Computed values

| Crystal | Space group | System | measured | Theory | Remark | Surface energy [J/m2] |
|---|---|---|---|---|---|---|
| NaBaBi (10-10) surface | P-62m | film thickness 14.8 Å | - | PBEsol | - | 0.56 |
| gamma-TiCu (1 0 0) surface | - | film thickness 9.4 Å | - | PBE | - | 2.00 |
| In3P2Sb (0 1 0) surface | Imm2 | film thickness 13.1 Å | - | r2SCAN+rVV10 | doubtful: it includes the strain energy of another functional's geometry | 0.80 |
| Al5P2As3 (11-20) surface | R3m | film thickness 5.9 Å | - | PBEsol | - | 0.92 |
| TiCu2 (0 0 1) surface | Cmcm | film thickness 10.9 Å | - | r²SCAN | - | 1.77 |
| indium monotelluride-II (0 0 1) surface | - | film thickness 12.6 Å | - | PET-OMat-S (machine-learned potential) | - | 0.14 |
| RuCoNiAl (1 1 0) surface | F-43m | film thickness 6.1 Å | - | r²SCAN | doubtful: it includes the strain energy of another functional's geometry | 2.22 |
| CsCl-type thallium(I) iodide (1 1 0) surface | - | film thickness 14.9 Å | - | PBEsol | - | 0.14 |
| InAlN2 (11-20) surface | P3m1 | film thickness 5.0 Å | - | PBEsol | - | 1.66 |
| W3Mo4 (1 1 0) surface | C2/m | film thickness 4.3 Å | - | PBEsol | - | 3.35 |
| zinc-blende gallium(III) arsenide (1 1 0) surface | F-43m | film thickness 6.1 Å | surface energy 0.86 J/m² (zinc-blende, (110) face) | PBE | - | 0.61 |
| TiSiN2O (0 1 0) surface | Cc | film thickness 11.6 Å | - | rVV10+U | doubtful: it includes the strain energy of another functional's geometry | 1.72 |
| CuInF4 (1 0 0) surface | C2/m | film thickness 3.4 Å | - | PBE+U+D3(BJ) | doubtful | 1.09 |
| LiMg2Ag (1 1 0) surface | Fm-3m | film thickness 4.7 Å | - | WC | doubtful: it includes the strain energy of another functional's geometry | 0.82 |
| NiPd (11-20) surface | R-3m | film thickness 5.4 Å | - | MEAM (force field) | - | 1.66 |
| L12 YIn3 (1 1 1) surface | - | film thickness 5.4 Å | - | PBE | - | 0.72 |
| TiW4 | Fmmm | (010) surface, 4.5 Å film | - | PET-MAD-S 1.6 (machine-learned potential) | - | 3.20 |
| VSn2 (0 1 0) surface | Fddd | film thickness 9.5 Å | - | PET-OMat-S (machine-learned potential) | - | 0.95 |
| InGaPSb | P3m1 | (11-20) surface, 8.4 Å film | - | PBE | doubtful: it includes the strain energy of another functional's geometry | 0.39 |
| In2AlNP2 | P3m1 | (11-20) surface, 7.7 Å film | - | LDA | doubtful: it includes the strain energy of another functional's geometry | 0.82 |
| alpha-hafnium (10-10) surface | - | film thickness 5.5 Å | - | PBE | doubtful: it includes the strain energy of another functional's geometry | 1.90 |
| Sb2AsS2 (1 1 0) surface | C2/m | film thickness 7.3 Å | - | revPBE+D3(BJ) | doubtful: it includes the strain energy of another functional's geometry | 0.90 |
| wurtzite ZnS | P63mc | (10-10) surface, 13.1 Å film | - | PET-OMAD-S (machine-learned potential) | - | 0.46 |
| NbW2CN2 (11-20) surface | P-6m2 | film thickness 7.2 Å | - | PBE | doubtful: it includes the strain energy of another functional's geometry | 2.95 |